| crystal | space group | functional | remark | energy of mixing from HfCu4Zn and HfMn4Zn in the F-43m structure [meV/atom] |
|---|---|---|---|---|
| HfMn2Cu2Zn | #44 | r2SCAN | doubtful: the cell and its end members may not have kept one structure | 123.1 |